Simulation summary

1. NH₂/H-terminated Si(100)-(2×1) (one of each per dimer, all NH₂ on the same side of the dimer row), surface Si atom (bonded to 3 Si, and to F of the adsorbate; 2.8 Å below the adsorbate-free surface's top heavy atom) beside reacted NF3 (split into N (on Si) and 3 × F (on Si)), coverage 0.85 × 10¹⁴ cm⁻²: PBEsol ΔSCF on r2SCAN+rVV10 geometries (remark: other products may be lower) EB(Si 2p3/2) (adsorbate-free surface E_vac = 0, calibrated to one experimental line) 104.36 eV, Si 2p3/2 core-level shift with respect to the substrate line 0.98 eV